DFT results

Q: What does LC-ωPBE-D3(BJ)/SMD//B3LYP-D4 with no outer waters and a literature proton hydration energy give for the aqueous equilibrium [Sn(OH)2(H2O)] ⇌ [Sn(OH)3]⁻ + H⁺ (remark: the same calculation in ωB97M-V/SMD missed its lab check; the method's mean absolute error on like measurements is 4.1 log units)?
A: The pKa (25 °C) is 9.1.

Q: What does harmonic transition-state theory on optB88-vdW//rev-vdW-DF2 give for the surface reaction TiI4(ads) + H(ads) → TiI3(ads) + HI(ads) on N/Ti-terminated TiN(100) (remark: the same calculation in rev-vdW-DF2 missed its lab check on barriers; an adsorbed state has a lower form, perhaps behind a barrier; a lower path, on which other bonds change too, may exist; DFT didn't follow the whole path)?
A: The lg(kf/s⁻¹) at 200 °C, site-normalised, unit coverages is 6.3, the lg(kf/s⁻¹) at 300 °C, site-normalised, unit coverages is 7.3 and the lg(kf/s⁻¹) at 400 °C, site-normalised, unit coverages is 7.9.

Task: estimate the r2SCAN result for Lu4Ru7Ge6 [#229] (structure optimized with r2SCAN).
Answer: Sharvin conductance per unit area through the (001) plane 0.297 ×10¹⁵ S/m², Sharvin conductance per unit area through the (110) plane 0.302 ×10¹⁵ S/m² and Sharvin conductance per unit area through the (111) plane 0.304 ×10¹⁵ S/m²

Q: What does PBEsol on rescaled r2SCAN geometries give for a self-supporting film (orientation (111), thickness 0.89 nm) of Ir [#225] (4-layer slab) (remark: not checked against measurements)?
A: The per-atom excess energy E_exc vs. bulk (0 K) is 0.522 eV per atom and the excess energy normalized by the nominal surface area at 0 K is 2.63 J/m^2.

Task: estimate the CCSD(T)//PBE0-D3(BJ) result for the gas-phase reaction Be(NEt2)2 → BeH(NEt2) + EtN=CHMe (remark: not checked against measurements).
Answer: 298 K reaction enthalpy 170.0 kJ mol⁻¹

Task: estimate the r2SCAN+rVV10 result for N* on clean Cu(111) (adsorbate loading of 1.14 per nm²).
Answer: surface preparation energy (distortion to the adsorption geometry) 0.14 eV, ΔE_int of the deformed adsorbate and slab -3.75 eV, E_ads,nl (nonlocal dispersion part of the adsorption energy) -0.11 eV, adsorption-induced change in zero-point energy 0.09 eV and highest harmonic wavenumber of the adsorbate 558 1/cm

Task: estimate the HSE06 ΔSCF on r2SCAN geometries result for a Ba-for-Hf substitution (Ba_Hf) in monoclinic HfO2 [#14] (charge -2, atom: O with 2 Hf at 1.94 to 2.04 Å and 1 Ba at 2.40 Å, 2.4 Å from the defect) (remark: such values missed their lab check).
Answer: O 1s binding energy shift with respect to the corresponding site in the pristine bulk -1.12 eV and O 1s core-level binding energy shift relative to the average over O sites in the perfect crystal -1.38 eV

Q: What does RPBE//rev-vdW-DF2 give for the reaction Me-amd* → CH3CNCH3* + CH3N* on Ru/Si-terminated CsCl-type RuSi(110) (Me-amd: N,N'-dimethylacetamidinate)?
A: The reaction barrier measured from the adsorbed reactant is 1.72 eV.